Computed values

## HfTi₂C₂ [#12]
DFT (r2SCAN) results
magnetic moment: 0.00 Bohr magnetons per atom

## Cs₅CoCl₄F₄ [#123]
DFT (r2SCAN) results
magnetic moment: 0.00 Bohr magnetons per atom

## dichromium nitride [#164]
DFT-PBEsol results
magnetic moment: 0.00 Bohr magnetons per atom

## NiBi₂ [#12]
DFT-PBEsol results
magnetic moment: 0.00 Bohr magnetons per atom

## ordered NiSb₀.₅P₁.₅ [#7]
DFT (r2SCAN) results
magnetic moment: 0.00 Bohr magnetons per atom

## Tl₂Bi₂MnSe₅ [#166]
r2SCAN+rVV10 results
remark: the magnetic order is undecided
magnetic moment: 0.00 Bohr magnetons per atom

## Ni₂GeSe₄ [#115]
r2SCAN+rVV10 results
remark: the magnetic order is undecided
magnetic moment: 0.00 Bohr magnetons per atom

## Fr₂PdBr₄ [#139]
DFT (r2SCAN) results
magnetic moment: 0.00 Bohr magnetons per atom